Simulation summary

glassy InGaZnO4, O atom (bonded to 2 Ga and 1 Zn; 3.16 Å from the defect) at an O vacancy (charge +2; the missing O was bonded to 1 Ga and 2 Zn; nearest metals Zn at 2.6 Å, Zn at 2.8 Å, Zn at 2.9 Å, Ga at 2.9 Å and Ga at 3.5 Å) by r²SCAN (remark: not checked against measurements; a learned potential made the glass; without the cell's charged background, about 0.2 eV higher per unit of positive charge; with the core hole its sign may differ) => initial-state O 1s binding-energy shift (relative to its element's mean in the defect-free film) 0.44 eV, initial-state O 1s binding-energy shift (relative to the same atom without the defect) 0.04 eV
amorphous mixed oxide of indium, gallium and zinc in the atomic proportions 2:1:2, O atom (bonded to 2 In and 1 Ga; 3.28 Å from the defect) at an O vacancy (charge 0; the missing O was bonded to 2 In, 1 Ga and 1 Zn; nearest metals Zn at 1.5 Å, In at 1.9 Å, Ga at 2.5 Å, In at 2.6 Å and Zn at 3.1 Å) by r²SCAN (remark: not checked against measurements; a learned potential made the glass; with the core hole its sign may differ) => initial-state O 1s binding-energy shift (relative to its element's mean in the defect-free film) -0.38 eV, initial-state O 1s binding-energy shift (relative to the same atom without the defect) 0.08 eV
amorphous In-Ga-Zn oxide (In:Ga:Zn = 5:1:3), O atom (bonded to 3 In and 1 Zn; 3.24 Å from the defect) at interstitial H (charge -1; as a hydroxyl; nearest metals In at 2.5 Å, In at 2.6 Å, In at 2.6 Å, In at 2.7 Å and Zn at 3.4 Å) by r²SCAN (remark: not checked against measurements; a learned potential made the glass; it may ionize in a larger cell; metals trap two of the electrons, and in HSE06 such forms are almost never as stable as charge +1; includes a lasting rearrangement of the glass; without the cell's charged background, about 0.2 eV higher per unit of positive charge; with the core hole its sign may differ) => initial-state O 1s binding-energy shift (relative to its element's mean in the defect-free film) 0.19 eV, initial-state O 1s binding-energy shift (relative to the same atom without the defect) 0.50 eV
amorphous In-Zn oxide (In:Zn = 1:3), O atom (bonded to 3 In and 1 Zn; to 3 In and 2 Zn without the defect; 2.68 Å from the defect) at an O vacancy holding two H (charge 0; as two H on metals; the missing O was bonded to 3 In and 1 Zn; nearest metals In at 2.1 Å, Zn at 2.1 Å, In at 2.2 Å, In at 2.6 Å and Zn at 2.9 Å) by r²SCAN (remark: not checked against measurements; a learned potential made the glass; with the core hole its sign may differ) => initial-state O 1s binding-energy shift (relative to its element's mean in the defect-free film) -0.34 eV, initial-state O 1s binding-energy shift (relative to the same atom without the defect) -0.29 eV
amorphous Ga-Zn oxide (Ga:Zn = 1:2), O atom (bonded to 1 Ga and 3 Zn; 3.80 Å from the defect) at an O vacancy holding two H (charge 0; as two H on metals; the missing O was bonded to 2 Ga and 1 Zn; nearest metals Ga at 1.8 Å, Zn at 2.0 Å, Zn at 2.5 Å, Zn at 2.6 Å and Zn at 3.5 Å) by r²SCAN (remark: not checked against measurements; a learned potential made the glass; includes a lasting rearrangement of the glass; with the core hole its sign may differ) => initial-state O 1s binding-energy shift (relative to its element's mean in the defect-free film) 0.11 eV, initial-state O 1s binding-energy shift (relative to the same atom without the defect) -0.13 eV
amorphous mixed oxide of indium, gallium and zinc in the atomic proportions 1:2:1, O atom (bonded to 1 In and 2 Ga; 1.57 Å from the defect) at interstitial H (charge +1; as a hydroxyl; nearest metals Ga at 2.5 Å, Ga at 2.5 Å, In at 2.6 Å, Ga at 2.9 Å and Ga at 3.3 Å) by r²SCAN (remark: not checked against measurements; a learned potential made the glass; without the cell's charged background, about 0.2 eV higher per unit of positive charge; with the core hole its sign may differ) => initial-state O 1s binding-energy shift (relative to its element's mean in the defect-free film) -0.01 eV, initial-state O 1s binding-energy shift (relative to the same atom without the defect) 0.08 eV
a-Ga-Zn-O (cation ratio Ga:Zn = 1:1), O atom (bonded to 1 Ga and 3 Zn; 3.61 Å from the defect) at interstitial H (charge -1; as a hydroxyl; nearest metals Ga at 2.2 Å, Ga at 2.4 Å, Zn at 2.4 Å, Zn at 2.6 Å and Zn at 2.7 Å) by r²SCAN (remark: not checked against measurements; a learned potential made the glass; metals trap two of the electrons, and in HSE06 such forms are almost never as stable as charge +1; includes a lasting rearrangement of the glass; without the cell's charged background, about 0.2 eV higher per unit of positive charge; with the core hole its sign may differ) => initial-state O 1s binding-energy shift (relative to its element's mean in the defect-free film) 0.00 eV, initial-state O 1s binding-energy shift (relative to the same atom without the defect) -0.09 eV
amorphous In-Ga-Zn oxide (In:Ga:Zn = 1:3:2), O atom (bonded to 1 In and 2 Ga; 3.08 Å from the defect) at interstitial H (charge -1; as H on metal; nearest metals In at 1.8 Å, Ga at 2.7 Å, Ga at 2.7 Å, Zn at 2.8 Å and Zn at 2.9 Å) by r²SCAN (remark: not checked against measurements; a learned potential made the glass; usually not the lowest form at this charge; without the cell's charged background, about 0.2 eV higher per unit of positive charge; with the core hole its sign may differ) => initial-state O 1s binding-energy shift (relative to its element's mean in the defect-free film) -0.03 eV, initial-state O 1s binding-energy shift (relative to the same atom without the defect) -0.02 eV
amorphous mixed oxide of indium, gallium and zinc in the atomic proportions 3:1:1, O atom (bonded to 3 In; 3.84 Å from the defect) at an O vacancy (charge 0; the missing O was bonded to 4 In; nearest metals In at 1.9 Å, In at 2.0 Å, In at 2.6 Å, In at 2.6 Å and In at 3.6 Å) by r²SCAN (remark: not checked against measurements; a learned potential made the glass; with the core hole its sign may differ) => initial-state O 1s binding-energy shift (relative to its element's mean in the defect-free film) -0.13 eV, initial-state O 1s binding-energy shift (relative to the same atom without the defect) -0.06 eV
amorphous In-Ga oxide (In:Ga = 3:1), O atom (bonded to 4 In; 3.81 Å from the defect) at interstitial H (charge +1; as a hydroxyl; nearest metals In at 2.6 Å, In at 2.7 Å, In at 2.8 Å, Ga at 2.9 Å and In at 3.5 Å) by r²SCAN (remark: not checked against measurements; a learned potential made the glass; without the cell's charged background, about 0.2 eV higher per unit of positive charge; with the core hole its sign may differ) => initial-state O 1s binding-energy shift (relative to its element's mean in the defect-free film) 0.08 eV, initial-state O 1s binding-energy shift (relative to the same atom without the defect) 0.30 eV
amorphous In-Ga oxide (In:Ga = 2:1), O atom (bonded to 3 In and 1 Ga; 2.40 Å from the defect) at interstitial H (charge -1; as H on metal; nearest metals In at 1.9 Å, In at 2.0 Å, In at 2.4 Å, Ga at 2.7 Å and Ga at 3.2 Å) by r²SCAN (remark: not checked against measurements; a learned potential made the glass; usually not the lowest form at this charge; without the cell's charged background, about 0.2 eV higher per unit of positive charge; with the core hole its sign may differ) => initial-state O 1s binding-energy shift (relative to its element's mean in the defect-free film) -0.01 eV, initial-state O 1s binding-energy shift (relative to the same atom without the defect) -0.11 eV
amorphous In-Ga-Zn oxide (In:Ga:Zn = 4:2:3), O atom (neighbours Zn at 1.93 Å (which has 4 O), Zn at 2.02 Å (4 O), In at 2.06 Å (5 O)), defect-free, quenched sample 1 by r²SCAN (remark: not checked against measurements; a learned potential made the glass) => initial-state O 1s binding-energy shift (relative to its element's mean in the defect-free film) -0.54 eV